r²SCAN gives a pair made of a germanium-on-yttrium substitution and interstitial hydrogen in cubic yttrium oxide (0 charge state, on the 6-fold coordinated Y site (Y–O = 2.28 Å)) (remark: such values missed their lab check, which had only other elements) an initial-state EB(defective) − EB(pristine) for Y 3d, averaged over 2 atoms 3.3 Å from the defect center of -0.08 eV, an Y 3d XPS binding energy shift from the pristine host (initial-state approximation, one atom 3.5 Å away from the defect center) of 0.06 eV, an Y 3d XPS binding energy shift from the pristine host (initial-state approximation, one atom 4.0 Å away from the defect center) of 0.05 eV, an Y 3d XPS binding energy shift from the pristine host (initial-state approximation, one atom 4.1 Å away from the defect center) of 0.08 eV, an Y 3d XPS binding energy shift from the pristine host (initial-state approximation, one atom 4.2 Å away from the defect center) of -0.20 eV and an Y 3d XPS binding energy shift from the pristine host (initial-state approximation, one atom 4.6 Å away from the defect center) of 0.17 eV.